{"compound": "RuCd₅Te₆", "space_group": "P1, triclinic", "system": "near configuration", "method": "PBEsol", "shortest distance between the two Ru atoms [Å]": 2.879}